{"formula": "tetragonal Al4GaN2P3", "sg": "I-4m2, no. 119", "case": "+1% uniaxial strain along [001]", "xc": "PBE0", "calculated band gap [eV]": 1.21}
{"formula": "hexagonal MnSr3N3", "sg": "P6_3/m, no. 176", "case": "-0.5% biaxial strain in the (0001) plane", "xc": "PBEsol+DMFT", "calculated band gap [eV]": 0.00}
{"formula": "orthorhombic NiPtCoFe", "sg": "Pmmm, no. 47", "case": "+1.5% uniaxial strain along [010], other dimensions held", "xc": "DFT (PBEsol)", "calculated band gap [eV]": 0.00}
{"formula": "tetragonal PtFeSc4", "sg": "P4/mmm, no. 123", "xc": "TM", "calculated band gap [eV]": 0.00}
{"formula": "Ti4AlC2S", "sg": "P-6m2", "xc": "PBEsol+DMFT", "calculated band gap [eV]": 0.00}
{"formula": "monoclinic NpSi", "sg": "P2_1/m, no. 11", "case": "+1.5% biaxial strain in the (100) plane", "xc": "DFT (PBEsol)", "calculated band gap [eV]": 0.00}
{"formula": "trigonal Mn5S6", "sg": "P-31c, no. 163", "xc": "OFR2", "remark": "not the ground state", "calculated band gap [eV]": 0.00}
{"formula": "monoclinic AuCu5Mg8Ge2", "sg": "C2/m, no. 12", "case": "at 8 GPa", "xc": "r2SCAN meta-GGA", "calculated band gap [eV]": 0.00}
{"formula": "Ta3MoN2", "sg": "P3m1", "case": "+1.5% biaxial strain in the (0001) plane", "xc": "HISS+SOC", "calculated band gap [eV]": 0.00}
{"formula": "trigonal Mg6Ca3Sb2NAs3", "sg": "P31m, no. 157", "xc": "BEEF-vdW", "calculated band gap [eV]": 1.35}
{"formula": "orthorhombic ordered Sn0.5Ge0.5S0.5Se0.5", "sg": "Pmmn, no. 59", "xc": "MS0", "calculated band gap [eV]": 0.00}
{"formula": "BaRhPb3", "sg": "I4mm", "xc": "DFT-LDA", "calculated band gap [eV]": 0.00}
{"formula": "rhombohedral MoNbS4", "sg": "R3m, no. 160", "case": "at 1.5 GPa", "xc": "DFT-LDA", "calculated band gap [eV]": 0.00}
{"formula": "trigonal AgLaSeSO8", "sg": "P3m1, no. 156", "xc": "HSEsol", "calculated band gap [eV]": 4.77}
{"formula": "tetragonal AlCo3W2", "sg": "P4/mmm, no. 123", "case": "on the lattice of Ti2Co3Al", "xc": "DFT (PBEsol)", "calculated band gap [eV]": 0.00}
{"formula": "tetragonal V5Se4", "sg": "I4/m, no. 87", "case": "+1.5% biaxial strain in the (001) plane", "xc": "MVS", "calculated band gap [eV]": 0.00}